DFT results

optB86b-vdW run on bilayer of α-In2Se3-type Al2Se3, top layer fourfold side down and bottom layer fourfold side up, sliding from AcBbA BcCaB to AcBbA CaAbC stacking, stacking sequence read from the bottom up, capital letters denote anions (remark: not checked against measurements; sensitive to the choice of valence shells; a change to the β form may be easier than sliding) finished: potential energy barrier for sliding one layer over the other = 14.12 meV per unit cell, areal sliding energy barrier = 1.153 meV/Å^2